Calculated properties

1. KTiS2 in R-3m, -3% biaxial strain in the (11-20) plane: MACE-MPA-0 (machine-learned potential) total energy per atom referenced to zero strain 15.14 meV/atom, average in-plane normal stress (+ tensile, − compressive) -3.982 GPa
2. Cs2ZrI6 in Fm-3m, -1.6% biaxial strain in the (001) plane: GGA-PBEsol total energy per atom referenced to zero strain 1.290 meV/atom, average in-plane normal stress (+ tensile, − compressive) -0.317 GPa
3. Fe₅CoNi₄ in #10, (001) biaxial strain, ε = +0.5%: MEAM (force field) total energy per atom referenced to zero strain 0.615 meV/atom, average in-plane normal stress (+ tensile, − compressive) 1.733 GPa
4. titanium diselenide, atomically thin sheet, +2.4% in-plane biaxial strain: PET-OMat-S (machine-learned potential) total energy per atom referenced to zero strain 8.608 meV/atom, average in-plane stress (tensile positive) 1.511 N/m
5. ZrCl4 in P2/c, +1.2% uniaxial strain along [100]: LDA total energy per atom referenced to zero strain 0.210 meV/atom, uniaxial stress (+ tensile, − compressive) 0.218 GPa
6. ZrTi₅N₆ in #12, (001) biaxial strain, ε = +2%: GFN1-xTB (tight binding) total energy per atom referenced to zero strain 9.463 meV/atom, average in-plane normal stress (+ tensile, − compressive) 7.541 GPa
7. LiFeN in P63mc, -0.75% uniaxial strain along [0001]: MACE-MPA-0 (machine-learned potential) (remark: doubtful: it relaxed to a cell whose proportions differ from the given one's by over 8%) total energy per atom referenced to zero strain 0.189 meV/atom, uniaxial stress (+ tensile, − compressive) -0.767 GPa
8. Si₂GeSn in #115, (001) biaxial strain, ε = +0.75%: GFN1-xTB (tight binding) total energy per atom referenced to zero strain 0.814 meV/atom, average in-plane normal stress (+ tensile, − compressive) 0.665 GPa
9. Au₄N₃Br₂Cl in #5, +3% uniaxial deformation along [100], cell otherwise fixed: r²SCAN total energy per atom referenced to zero strain 3.684 meV/atom, uniaxial stress (+ tensile, − compressive) 2.103 GPa
10. Ag3Cu4Al3 in P3m1, +3% biaxial strain in the (0001) plane: PET-MAD-S 1.6 (machine-learned potential) total energy per atom referenced to zero strain 13.08 meV/atom, average in-plane normal stress (+ tensile, − compressive) 4.362 GPa
11. Cd₂STe in #156, -1% [112̄0] uniaxial strain: GGA-PBEsol total energy per atom referenced to zero strain 0.286 meV/atom, uniaxial stress (+ tensile, − compressive) -0.377 GPa
12. V₂CN in #123, (110) biaxial strain, ε = -2.4%: GFN1-xTB (tight binding) total energy per atom referenced to zero strain 12.22 meV/atom, average in-plane normal stress (+ tensile, − compressive) -10.77 GPa
13. CsCl-type RbI in Pm-3m, +1% biaxial strain in the (001) plane: RPBE total energy per atom referenced to zero strain 0.685 meV/atom, average in-plane normal stress (+ tensile, − compressive) 0.216 GPa
14. potassium metaantimonate in #62, +2.4% biaxial strain parallel to (100), zero out-of-plane strain: PET-OMAD-S (machine-learned potential) (remark: doubtful) total energy per atom referenced to zero strain 14.78 meV/atom, average in-plane normal stress (+ tensile, − compressive) 7.271 GPa
15. Zn₃S₂Se in #156, (0001) biaxial strain, ε = +2%: PET-OMat-S (machine-learned potential) total energy per atom referenced to zero strain 6.870 meV/atom, average in-plane normal stress (+ tensile, − compressive) 2.508 GPa
16. ZnSe in P4/nmm, +3% biaxial strain in the (001) plane, other dimensions held: revPBE+D3(BJ) total energy per atom referenced to zero strain 12.51 meV/atom, average in-plane normal stress (+ tensile, − compressive) 3.058 GPa